HSE06-D3(BJ)//r2SCAN+rVV10 predicts that the etch step (*O)SiF3 + HCl(g) + H2O(g) → *OH + H2O(g) + SiClF3(g) (HCl breaking the last Si-O back bond, with H2O as the proton's relay; once the site has reacted with 1 HF) on geminal-silanol-terminated α-quartz SiO2(0001) (9.7 OH nm⁻²) (1.44 nm² supercell) (remark: not checked against measurements; a proton is already shared or passed in the adsorbed state) has an energy change on co-adsorbing the two unreacted molecules (negative means bound) of -1.09 eV.
HSE06 gives a near-interface V_In in a pseudomorphic In0.5Ga0.5As/InP(001) heterostructure (6.7 Å into the InP from interface 1, site bonded to 4 P) (remark: one site in one model; shallow levels aren't counted; the defect moves or rebonds away from this site) a thermodynamically stable charge state for all Fermi levels in the In0.5Ga0.5As gap of 1 e.
RPBE//rev-vdW-DF2 gives Si-terminated tetragonal MoSi2(112) with 4.8 H per nm² preadsorbed plus a further adsorbed H atom (1.65 nm² surface supercell) (remark: the same calculation in rev-vdW-DF2 missed its lab check on clean surfaces) a ΔE_f (vs. H2(g)) of -0.15 eV.
ωB97X-D3(BJ) predicts that the vapor-phase reaction of the amidinate Ir(Me-amd)(CO) with CH4 yielding IrH(Me-amd)(CH3)(CO) (Me-amd: N,N'-dimethylacetamidinate) has a S(products) − S(reactants) at 298 K and 1 bar of -139.5 J/(mol K) and a zero-point energy difference (products minus reactants) of 1.4 kJ mol⁻¹.
LC-ωPBE-D3(BJ)/SMD//B3LYP-D4 predicts that Si-O bond scission in Si(CH3)2(OH)-OSiH3 (low-k SiCOH cluster model) by aqueous OH⁻ in the presence of N(CH3)4⁺ (associative route in 1 M pre-associated etchant with 3 extra explicit solvent waters) (remark: this method missed its lab check) has an activation free energy at 25 °C (largest rise from the reactants or any earlier minimum) of 68.0 kJ mol⁻¹ and a log10 of the Eyring rate constant per bond (s⁻¹) at 25 °C and 1 M preassociated etchant of 0.9.
DD-r2SCAN predicts that a pair made of a substitutional sulfur impurity at the oxygen site and the hydrogen interstitial in monoclinic HfO2 (3-fold Hf-coordinated O site, mean distance 2.08 Å, total magnetic moment 0 μB for q = +3 and 1 μB for q = +2) (remark: it has rearranged away from the named sites; a lower electronic state was found; one charge is never the lowest (negative U); the host also self-traps holes; such values missed their lab check) has an E_em^vert (h⁺ capture, initial q = +2) of 0.16 eV and a vertical photoionization energy for hole emission from charge state +3 of 5.07 eV.
r2SCAN gives an O atom (bonded to 1 In, 1 Ga and 2 Zn; 3.75 Å from the defect) at interstitial H (charge -1; as H on metal; nearest metals Zn at 1.6 Å, Zn at 1.8 Å, In at 2.6 Å, Ga at 3.1 Å and Ga at 3.4 Å) in amorphous indium gallium zinc oxide with an atomic ratio of In:Ga:Zn = 2:3:1 (remark: such values missed their lab check; a learned potential made the glass; usually not the lowest form at this charge; includes a lasting rearrangement of the glass) a ¹⁷O C_Q of -2.99 MHz and an asymmetry parameter η of the electric field gradient tensor of 0.81.
r2SCAN-D4//ωB97X-D3(BJ) predicts that the post-reaction complex for the gas-phase ligand metathesis CoCl2 + AlH(CH3)2 → CoHCl + Al(CH3)2Cl (spin multiplicity 4) (remark: not checked against measurements) has a H_rel (298 K, separated reactants as zero) of -166.4 kJ mol⁻¹.
rev-vdW-DF2 gives CNH2* → CNH* + H* on θ-CuAl2(101) (Al/Cu-terminated) (remark: this method missed its lab check) an activation barrier relative to the adsorbed reactant of 0.98 eV.
HISS gives a substitutional arsenic impurity at the oxygen site in monoclinic ZrO2 (on O bonded to 4 Zr at 2.21 Å on average, magnetization 0 μB per cell at charge +3 and 1 μB per cell at charge +2, not the lowest-energy form at charge +2) (remark: it has rearranged away from the named sites; one charge is never the lowest (negative U); from an extrapolated curve; such barriers missed their lab check, and real ones can be far lower) a height of the crossing point above the initial-state minimum in the configuration coordinate diagram, electron capture at q = +3 of 0.01 eV and a Marcus barrier for conduction-band electron capture by the +3 charge state of 0.00 eV.
RPBE on rescaled r2SCAN geometries gives the argon interstitial in Ti2N (#136) (energetically most favorable site, chemical potential taken from gaseous Ar) (remark: not checked against measurements) an E_sol (no ZPE) of 8.47 eV and an impurity solution energy after r2SCAN zero-point correction of 8.52 eV.
RPBE on r2SCAN geometries predicts that a substitutional vanadium impurity at the niobium site in Nb4N3 (#139) (most stable of the symmetry-inequivalent sites) (remark: not checked against measurements) has a heat of solution of vanadium (references: bulk V and bulk Nb) of 0.24 eV.
HSE06 gives C on Ge's site next to a vacancy of Ge in diamond-cubic Ge (Fd-3m) (at the measured lattice, charge -3, spin 1/2, about Cs symmetry, nucleus: Ge with 1 C at 1.99 Å and 3 Ge at 2.49 to 2.51 Å, 1.99 Å from the atom with the most spin, mean of 3 alike) (remark: the isotropic part lacks core polarization) a smallest-magnitude principal value of the ⁷³Ge hyperfine tensor of 11.1 MHz, a ⁷³Ge hyperfine principal value A_2 (ordered by magnitude) of 12.4 MHz and a ⁷³Ge A-tensor eigenvalue of largest magnitude of 13.0 MHz.
r2SCAN predicts that a freestanding (110) thin film (t = 1.12 nm) of W (#229) (5 layers of atoms, upper face decorated with ordered chlorine adatoms (7 nm⁻²), J ∥ [1-1-1], T = 300 K) (remark: not checked against measurements; the adsorbed atoms are so close that they probably repel and overlap) has a ballistic conductance per unit width at E − E_F = -0.2 eV of 12.8 G₀/nm, a ballistic conductance per unit width at E − E_F = -0.1 eV of 13.1 G₀/nm, a ballistic conductance per unit width at E − E_F = +0.1 eV of 12.3 G₀/nm and a ballistic conductance per unit width at E − E_F = +0.2 eV of 13.4 G₀/nm.
TASK on r2SCAN+rVV10 geometries predicts that chlorine-doped 2H-MoS2 (P63/mmc) at a doping level of 7.7×10²⁰ atoms/cm³ (2.08% S-site substitution) (3D bulk layered phase, charge-neutral ordered dopants, undoped r2SCAN+rVV10 cell, dopant site with only a mirror plane (m), no spin-orbit) (remark: not checked against measurements; another form is close in energy, and other methods may prefer it; one dopant per cell can't show mixed charge states) has a free carriers per dopant in the host bands of 0.00.
LDA gives Ca+Sn co-substituted rocksalt GaN (cation-site fractions: 25% Ca, 25% Sn) (fully relaxed, single Ga24Ca12Sn12N48 SQS) (remark: the same calculation in HSE06 missed its lab check) a computed band-gap energy (counting any defect levels) of 1.3 eV.